RPBE on r2SCAN geometries gives substitutional Y on the W site in amorphous W50Si20N30 (mean over sites) (remark: not checked against measurements; a learned potential made the glass; some hops end in hardly any well; some hops differ from the host atom's; only 2 sites gave a value; sites were chosen for an easy hop of the host's atom) an E_a(vacancy hop) − E_a(W self-hop), from barrier difference minus vacancy binding of -0.56 eV.